Computed values

| crystal | symmetry | system | functional | remark | result |
|---|---|---|---|---|---|
| HfSi4V2Zr | Pm, #6 | - | PBE | - | formation enthalpy -0.6 eV/atom |
| CoMoRuTi | Pmmm, #47 | - | MACE-MPA-0 (machine-learned potential) | - | atomic volume 14 A^3/atom |
| MoN2Zr | P-6m2, #187 | -1.5% biaxial strain in the (0001) plane | PBEsol | - | calculated band-gap energy 0.0 eV |
| Mo2Se3Te5W2 | Pm, #6 | -1.5% biaxial strain in the (001) plane | r²SCAN+rVV10 | - | D(E) averaged from about 0.4 eV below to about 0.4 eV above EF 0.241 states/eV per atom |
| CdPbSeTe | R3m, #160 | at 4 GPa | PBE | - | volume change -6.870 % |
| GeNi2PtSi2 | Pmm2, #25 | - | PBEsol | - | distance from silicon to the furthest atom in its first coordination sphere 2.801 Å |
| Na2NbO6Ta | R3, #146 | -3% biaxial strain in the (0001) plane | PBE | - | lowest q = 0 optical phonon frequency ν_opt (minus sign if imaginary) 110.8 cm⁻¹ |
| Hf2O8SiZr | P-4m2, #115 | on the lattice of Hf2ZrTiO8 | LDA | - | calculated smallest valence-to-conduction band gap at the same k-point 1.313 eV |
| GaN2Sc | Fd-3m, #227 | - | WC | doubtful: it includes the strain energy of another functional's geometry | energy relative to the R-3m ordering 6.263 meV per atom |
| Y3Sc4N7 | R-3m | R-3m order with 43% unlike pairs | r2SCAN | - | density 5.059 g/cm³; mean nearest-neighbour distance 2.318 Å; lattice constant a 3.306 Å; c 56.66 Å |
| SSeZn2 | P3m1, #156 | -1.5% uniaxial strain along [11-20] | PBE | - | E_strained − E_unstrained 1.333 meV per atom; stress along the uniaxial loading direction (positive for tension) -1.232 GPa |
| MoNbSe8W2 | Pmm2, #25 | +1.5% biaxial strain in the (010) plane, other dimensions held | PBE+D3(BJ) | - | E_strained − E_unstrained 5.908 meV per atom; average of the two in-plane principal stresses (tension taken as positive) 3.165 GPa |